crystal & symmetry & system & functional & remark & result \\
\hline
CoV3 & Pm-3n & aluminum substituting for cobalt (Al(Co)), on 1 of 8 sublattice sites & PBE & - & electronic density of states near the Fermi level (within about 0.4 eV) 1.071 states/eV per atom \\
SnZrTe & P4/nmm & - & PBE & - & electronic density of states near the Fermi level (within about 0.4 eV) 0.284 states/eV per atom \\
GeSiCSn & R3m & bismuth substituting for germanium (Bi(Ge)) (3-fold site), on 1 of 8 sublattice sites & PBEsol & - & electronic density of states near the Fermi level (within about 0.4 eV) 0.213 states/eV per atom \\
Mo2Ti2C3Si & P63/mmc & hafnium substituting for molybdenum (Hf(Mo)), with 25% hafnium & WC & - & electronic density of states near the Fermi level (within about 0.4 eV) 0.395 states/eV per atom \\
NdRh2Si2 & I4/mmm & neutral Rh vacancy, 25-atom cell & PBE & - & electronic density of states near the Fermi level (within about 0.4 eV) 0.485 states/eV per atom \\
Ge3C & P-4m2 & gallium substituting for germanium (Ga(Ge)) (site 2 of 4), with 16.7% gallium & PBEsol & - & electronic density of states near the Fermi level (within about 0.4 eV) 0.142 states/eV per atom \\
Mo2WTaS8 & Pmm2 & neutral antisite molybdenum on the sulfur sublattice (Mo(S)) (next to 2 Mo and 1 W), 24 atoms per supercell & r²SCAN+rVV10 & - & electronic density of states near the Fermi level (within about 0.4 eV) 0.226 states/eV per atom \\
W4MoN5 & Amm2 & Zr substituting for W (site 3 of 4), 25% Zr & PBE & - & electronic density of states near the Fermi level (within about 0.4 eV) 0.416 states/eV per atom \\
SnSi2CGe2 & P1 & - & r²SCAN & - & electronic density of states near the Fermi level (within about 0.4 eV) 0.124 states/eV per atom \\
ordered W0.5Mo0.5Si2 & C2/m & - & r²SCAN & - & electronic density of states near the Fermi level (within about 0.4 eV) 0.101 states/eV per atom \\
ordered Hf0.75Zr0.25 & Pmm2 & neutral hafnium vacancy (V(Hf)) (site 3 of 3), 32 atoms per supercell & PBEsol & - & electronic density of states near the Fermi level (within about 0.4 eV) 0.950 states/eV per atom \\
ThRu2Ge2 & I4/mmm & As substituting for Ge, 1 in 10 & PBEsol & - & electronic density of states near the Fermi level (within about 0.4 eV) 0.481 states/eV per atom \\
RuNiAl2 & Fm-3m & neutral Al-on-Ru antisite, 32-atom cell & r²SCAN+rVV10 & - & electronic density of states near the Fermi level (within about 0.4 eV) 0.377 states/eV per atom \\
ZrN & I4/mmm & (001) biaxial strain, ε_∥ = -0.75% & PBEsol & - & electronic density of states near the Fermi level (within about 0.4 eV) 0.322 states/eV per atom \\
ordered Hf0.25Ti0.75N & Cmmm & - & LAK & - & electronic density of states near the Fermi level (within about 0.4 eV) 0.391 states/eV per atom \\
ZrTaTe4 & P-3m1 & Cr substituting for Ta, 1 in 4 & PBE & - & electronic density of states near the Fermi level (within about 0.4 eV) 0.438 states/eV per atom; spin polarisation in the vicinity of the Fermi level 1.47 %; net spin magnetisation per cell 2.798 Bohr magnetons; maximum site-projected spin moment 3.310 Bohr magnetons \\
Re2C & P63/mmc & neutral O interstitial, 24-atom cell & PBEsol & - & electronic density of states near the Fermi level (within about 0.4 eV) 0.357 states/eV per atom \\
Ti2BaAs2O & P4/mmm & lanthanum substituting for barium (La(Ba)), on 1 of 4 sublattice sites & PBE & - & electronic density of states near the Fermi level (within about 0.4 eV) 0.625 states/eV per atom \\
RuBiO3 & R3c & - & PBE & doubtful & electronic density of states near the Fermi level (within about 0.4 eV) 0.623 states/eV per atom \\
PdK2H4 & I4/mmm & neutral potassium vacancy (V(K)), 35 atoms per supercell & PBEsol & - & electronic density of states near the Fermi level (within about 0.4 eV) 0.171 states/eV per atom \\
Ru9Nb2Ta & P4/mmm & neutral niobium vacancy (V(Nb)), 24 atoms per supercell & PBE & - & electronic density of states near the Fermi level (within about 0.4 eV) 1.234 states/eV per atom \\
TaTiSi4 & F222 & zirconium substituting for tantalum (Zr(Ta)), with 16.7% zirconium & PBE & - & electronic density of states near the Fermi level (within about 0.4 eV) 0.262 states/eV per atom \\
NbHfC2 & R-3m & neutral oxygen in an interstitial position (O(i)), 28 atoms per supercell & PBEsol & - & electronic density of states near the Fermi level (within about 0.4 eV) 0.255 states/eV per atom \\
SnNi2LaSi & I4mm & - & PBEsol & - & electronic density of states near the Fermi level (within about 0.4 eV) 0.750 states/eV per atom \\
VNbN2 & Pmm2 & neutral nitrogen self-interstitial (N(i)), 32 atoms per supercell & PBE & - & electronic density of states near the Fermi level (within about 0.4 eV) 0.200 states/eV per atom \\
FePtNi6 & P4/mmm & neutral Ni vacancy (next to 8 Ni and 4 Pt), 32-atom cell & PBE & - & electronic density of states near the Fermi level (within about 0.4 eV) 1.163 states/eV per atom; spin polarisation in the vicinity of the Fermi level -51.62 %; net spin magnetisation per cell 27.54 Bohr magnetons; maximum site-projected spin moment 2.817 Bohr magnetons \\
SnSi2Ge3 & P3m1 & - & optB88-vdW & - & electronic density of states near the Fermi level (within about 0.4 eV) 0.071 states/eV per atom \\
Al2NP & R-3m & - & PBE & - & electronic density of states near the Fermi level (within about 0.4 eV) 0.189 states/eV per atom \\
Co2Cu & P-3m1 & Ni substituting for Co, 1 in 18 & r²SCAN & - & electronic density of states near the Fermi level (within about 0.4 eV) 0.660 states/eV per atom; spin polarisation in the vicinity of the Fermi level -59.16 %; net spin magnetisation per cell 30.78 Bohr magnetons; maximum site-projected spin moment 1.844 Bohr magnetons \\
TaHfSe4 & - & chlorine substituting for selenium (Cl(Se)) (next to 1 Hf and 2 Ta) in a sheet, with 12.5% chlorine & PBEsol & - & electronic density of states near the Fermi level (within about 0.4 eV) 0.396 states/eV per atom \\
Ta3Hf2C5 & R-3m & - & PBEsol & - & electronic density of states near the Fermi level (within about 0.4 eV) 0.268 states/eV per atom \\
ordered Ga0.5Al0.5Bi & P3m1 & silicon substituting for gallium (Si(Ga)), 11.1% Si doping, +2% biaxial strain in the (0001) plane & PBE+D3 & - & electronic density of states near the Fermi level (within about 0.4 eV) 0.126 states/eV per atom \\